Formula	Symmetry	System	Theory	Calculated band gap [eV]
CdGa4O8Zn	F-43m	uniaxially strained by +1.2% along [110]	DFT-PBE	2.04
MgNd2Cu2	P4/mbm	-1.6% biaxial strain in the (001) plane	DFT-PBEsol	0.00